{"formula": "Cs₂PtS₂", "sg": "No. 71", "xc": "HSE12s+SOC", "min. optical phonon freq. at Γ (imag. as negative) [cm^-1]": 44.12}
{"formula": "Cs₂K₂OIBr", "sg": "No. 107", "xc": "r²SCAN+D3(BJ)-ATM", "min. optical phonon freq. at Γ (imag. as negative) [cm^-1]": 32.14, "mean clamped-ion dielectric constant": 2.820, "orientationally averaged refractive index in the long-wavelength limit": 1.679}